Simulation summary

Formula & Space group & Method & Result \\
\hline
K2ZrSnSe4 & P2/m & r2SCAN+rVV10 & B0 40 GPa \\
AgHgPaBr₆ & P3̄1c & r2SCAN+rVV10 & calculated min. direct gap (incl. SOC) 0.94 eV \\
Cs3Fe2F9 & P63/mmc & r2SCAN+U shifted to the HSE06 gap & real part of the refractive index at 589 nm with the electric field perpendicular to c 1.55; c-axis refractive index at 589 nm 1.53 \\
Sr3Ag2In3 & Cmcm & r²SCAN & unscreened intraband plasma energy 2.92 eV; minimum principal-axis bare plasma energy ħω_p,min 2.18 eV; lowest plasmon energy 10.32 eV; −Re(ε)/Im(ε) at a wavelength of 633 nm 0.58; solar absorptance of an opaque sample 38 %; luminous transmittance of a 10 nm thick film 36 % \\
K2Yb2BiP & P4mm & HSE06 & calculated bandgap energy 1.36 eV \\
BaCuO₂ & P6₃/mmc & r2SCAN+U & minimum copper–oxygen bond distance d_min 1.73 Å; minimum barium–oxygen bond distance d_min 2.69 Å \\
BiB₂O₄(OH) & P3₁ & r²SCAN & basal-plane hole effective mass 6.7 m_e; hole effective mass along [001] 1.0 m_e \\
LaYRhGe & Amm2 & r²SCAN & interband contribution to ε2 at 0.5 eV 17; interband contribution to ε2 at 0.75 eV 22; interband contribution to ε2 at 1 eV 21; interband contribution to ε2 at 1.25 eV 20; interband contribution to ε2 at 1.5 eV 19; interband contribution to ε2 at 2 eV 19 \\